First-principles data

When the As–As complex (As_{Si}–As_{Si}) in quartz (silicon(IV) oxide) (No. 154) (charge +1, spin 1/2, about C1 symmetry, nucleus: O with 1 Si at 1.64 Å and 1 As at 1.71 Å, 1.71 Å from the atom with the most spin) is calculated with HSE (remark: this charge is never the stable one), the PAW-sphere p spin population of the atom is 0.028 electrons.
We ran CCSD(T)//ωB97X-D3(BJ) on the gas-phase dissociative ionization e⁻ + PMe → P⁺ + CH3 + 2 e⁻ (remark: not checked against measurements) and found that its thermochemical threshold at 0 K is 13.10 eV.
When an In atom (neighbours O at 2.09, 2.14, 2.19, 2.22, 2.23 and 2.25 Å; nearest metal Zn at 3.00 Å; 5.55 Å from the defect) at an O vacancy (charge +1; the missing O was bonded to 2 In and 2 Zn; nearest metals Zn at 2.0 Å, In at 2.0 Å, In at 2.1 Å, Zn at 2.2 Å and Zn at 3.1 Å) in amorphous In-Ga-Zn oxide (In:Ga:Zn = 5:1:6) is calculated with r²SCAN (remark: not checked against measurements; a learned potential made the glass; it may ionize in a larger cell; this method's Ga and In couplings were 30 to 70% too small in two measured radicals; the isotropic part lacks core polarization; this form is never the stable one in HSE06), the Fermi contact term for ¹¹⁵In is 62.1 MHz, the ¹¹⁵In hyperfine coupling tensor principal component (smallest in magnitude) is 60.9 MHz, the second-strongest principal hyperfine coupling to the indium-115 nucleus is 61.0 MHz and the ¹¹⁵In hyperfine coupling tensor principal component (largest in magnitude) is 64.4 MHz.
We ran DD-PBE0 on O interstitial in amorphous In-Zn-O (In:Zn = 5:1) (at a site where it rests at charge 0 as a peroxide ion, with O bonded to In at 2.12 Å, In at 2.19 Å, and O bonded to In at 2.18 Å, In at 2.42 Å) (remark: a learned potential made the glass; not checked against measurements, and a related check on crystals missed; a single hole may be bound too weakly; one site in one model) and found that its effective two-electron correlation energy (U_eff) is -1.04 eV.
We ran ωB97M-V//ωB97X-D3(BJ) on gaseous GeH2(C2H4) (name: (ethylene)dihydridogermanium) and found that its C 2p character of the added electron's orbital after structural rearrangement of the anion is 55 %, its Ge 4p character of the added electron's orbital after structural rearrangement of the anion is 38 % and its root-mean-square (RMS) radius of the attached electron's orbital in the structurally rearranged anion is 2.4 Å.
We ran r²SCAN on LiPtIn2 (Fm-3m) (r2SCAN structure) and found that its resistivity–mean free path product, constant-λ approximation is 11.9 ×10⁻¹⁶ Ω m².
We ran ωB97M-V//ωB97X-D3(BJ) on the reaction ZrCl3Br⁺(g) → ZrCl2Br⁺(g) + Cl(g) (remark: not checked against measurements) and found that its fragmentation energy at 0 K is 1.91 eV.
We ran r²SCAN on Co at the Σ5 (210)[001] symmetric tilt grain boundary in fcc Cu (one solute atom per 0.86 nm²) (remark: this method missed its lab check) and found that its E_seg at the most favorable segregation site, relative to a substitutional site in bulk Cu (negative if bound) is -0.01 eV.